First-principles data

formula	space group	case	method	remark	net spin moment [μB/atom]
FeNiPt	Imm2, no. 44	-	DFT (PBE)	-	1.25
CrO3Y	Pnma, no. 62	(001) surface, 10.4 Å slab	DFT-LDA	not the ground state	0.60
Ca2Ti2MnO8	C2/m	(110) surface, 5.2 Å film	optB88-vdW	-	0.23
FeNi	-	(001) slab, parent-cubic {311} orientation, thickness of about 8 Å, with replacement of the outermost iron by ruthenium	r2SCAN meta-GGA	-	1.40
Zn2CdMn3Te6	P312	-	DFT (PBE)	not the ground state	1.14
CrPSe4	C2/m, no. 12	-	DFT-LDA	-	0.49
MnNbP	Pnma, no. 62	(010) surface, 5.4 Å slab	DFT (PBEsol)	-	0.61
CdCu2MgO4	Pm, no. 6	-	DFT-LDA	-	0.11